First-principles data

InGaZnO4 with an amorphous structure, O atom (bonded to 1 Ga and 3 Zn; 3.20 Å from the defect) at an O vacancy holding one H (charge -1; as H on metal; the missing O was bonded to 3 In and 1 Zn; nearest metals Zn at 1.5 Å, Zn at 1.7 Å, Zn at 1.8 Å, Zn at 2.4 Å and Zn at 3.2 Å); LAK on r2SCAN geometries (remark: such values missed their lab check; a learned potential made the glass; metals trap two of the electrons, and in HSE06 such forms are almost never as stable as charge +1; includes a lasting rearrangement of the glass); electric quadrupole coupling constant C_Q of the O-17 nucleus 1.51 MHz